With scalar-relativistic r2SCAN, we obtain for a two-atom system of uncharged Mg and Ba in free space (lowest-lying state found, unrestricted orbitals) a ⟨S²⟩ at 1.1 Å of 2.38, a ⟨S²⟩ at 1.2 Å of 2.19, a ⟨S²⟩ at 1.3 Å of 2.05, a ⟨S²⟩ at 1.4 Å of 2.05, a ⟨S²⟩ at 1.5 Å of 2.06 and a ⟨S²⟩ at 1.6 Å of 2.06. With scalar-relativistic r2SCAN, we obtain for a two-atom system of uncharged Si and Tl in free space (lowest-lying state found, unrestricted orbitals) a ⟨S²⟩ at 2 Å of 3.76, a ⟨S²⟩ at 2.2 Å of 3.76 and a ⟨S²⟩ at 2.4 Å of 3.75. Calculations on a two-atom system of uncharged Si and In in free space (lowest-lying state found, unrestricted orbitals) with scalar-relativistic r2SCAN yield a ⟨S²⟩ at 0.6 Å of 0.75, a ⟨S²⟩ at 0.7 Å of 0.76, a ⟨S²⟩ at 0.8 Å of 0.76, a ⟨S²⟩ at 0.9 Å of 0.76, a ⟨S²⟩ at 1 Å of 0.76 and a ⟨S²⟩ at 1.1 Å of 0.76. Calculations on a two-atom system of uncharged Si and Sb in free space (lowest-lying state found, unrestricted orbitals) with scalar-relativistic r2SCAN yield a ⟨S²⟩ at 0.25 Å of 0.75, a ⟨S²⟩ at 0.3 Å of 0.75, a ⟨S²⟩ at 0.35 Å of 0.75, a ⟨S²⟩ at 0.45 Å of 3.76, a ⟨S²⟩ at 0.5 Å of 0.77 and a ⟨S²⟩ at 0.6 Å of 0.75.